{"formula": "K2AgYCl6", "sg": "P21/c", "xc": "r2SCAN + SOC", "magnitude of the valence-band spin splitting [meV]": 0.00, "k-linear spin-splitting coefficient of the valence band [eV Å]": 0.00, "CB spin splitting [meV]": 0.00, "spin-splitting coefficient α for conduction electrons [eV Å]": 0.00}